Ni8Si (space group I4/mmm) | PBEsol | electronic density of states near the Fermi level (within about 0.4 eV): 1.359 states/eV per atom | spin polarization near the Fermi level: -27.24 % | maximum spin magnetic moment on a single atom: 0.312 μB